Li4Ca2MgSi2N6 (C2/m), Bi substituting for Si, 1 in 4 by DFT-r2SCAN => cell parameter a 6.081 Å, b 10.11 Å, unit-cell edge length c 5.650 Å, ⟨d$_{NN}$⟩ (dopant site, 4-fold coordination) 2.188 Å, volumetric strain based on volume per atom 8.213 %
MgPb$_2$SSe$_2$ (P3m1) by DFT-HSE06 => cell parameter a 4.126 Å, unit-cell edge length c 10.32 Å, D$_{calc}$ 6.857 g/cm3, nearest-neighbor distance averaged over all atoms 2.882 Å, shortest interatomic distance d$_{min}$ 2.705 Å